Computed values

With GGA-PBEsol, we obtain for Ni2SnSb (space group P-6m2) (+2.4% (0001) biaxial strain) a resistivity times mean free path, ρλ (in the basal plane) of 7.921 10⁻¹⁶ Ω m², a resistivity times mean free path, ρλ (along c) of 18.65 10⁻¹⁶ Ω m², an energy relative to the unstrained cell of 12.36 meV/atom and a mean in-plane stress, positive in tension of 5.062 GPa.